Computed values

Task: estimate the r2SCAN meta-GGA result for ScCuSi (space group #62).
Answer: calculated band-gap energy 0.00 eV

Q: What does HSE06 hybrid DFT give for Ta2NbW3 (space group #166)?
A: The calculated band-gap energy is 0.00 eV.

Task: estimate the DD-r²SCANH result for ramsdellite TiO2 (space group #62).
Answer: calculated band-gap energy 4.36 eV
When TiO2 (phase not stated) is measured, the band gap is 3.05 eV (at T above 800 K).

Task: estimate the BLYP result for Co2CuPtNi2Si6 (space group #7) (2 + 2 superlattice).
Answer: calculated band-gap energy 0.00 eV

Task: estimate the HSE06 hybrid DFT result for Hf4ZnSn (space group P4/mmm) (1 + 1 superlattice).
Answer: calculated band-gap energy 0.00 eV

Q: What does HISS give for Fe3CuBi2Sb2Te4 (space group #6) (1 + 1 superlattice) (remark: not the ground state)?
A: The calculated band-gap energy is 0.00 eV.

Q: What does v2-sregTM give for MnCoRu4Sb2 (space group P4/mmm) (1 + 1 superlattice)?
A: The calculated band-gap energy is 0.00 eV.

Task: estimate the HSE06 hybrid DFT result for Rb2TeSeS4 (space group #1).
Answer: calculated band-gap energy 2.08 eV